Simulation summary

Compound  Symmetry  Case  Method  Remark  Result
3C-carborundum  -  Be replacing Si, total spin moment of 1 μB in the -1 charge state and 0 μB in the -2 charge state  HSE  such values missed their lab check  emission width at 0 K (hole capture at charge -2) 0.39 eV
monoclinic hafnium(IV) oxide  P2<sub>1</sub>/c  W interstitial defect, total spin moment of 0 μB in the +2 charge state and 1 μB in the +1 charge state  DD-r²SCAN  a lower electronic state was found; the host also self-traps holes; such values missed their lab check  emission width at 0 K (hole capture at charge +1) 0.39 eV
ordered Hf<sub>0.5</sub>Zr<sub>0.5</sub>O<sub>2</sub>  Pc  C replacing O, O position, neighbour shell 2 Hf + 2 Zr averaging 2.19 Å, spin moment 0 μB at q = +2, 1 μB at q = +1, metastable at q = +2  HISS  one charge is never the lowest (negative U); the host also self-traps holes; such values missed their lab check  emission width at 0 K (hole capture at charge +1) 0.57 eV